Calculated properties

Within r2SCAN, Mg2CaLi2Si2 in R-3m, rhombohedral is found to have an E_hull of 15 meV/atom, a cohesive energy Ec of 2.93 eV atom⁻¹ and a volumetric mass density of 1.90 g/cm3.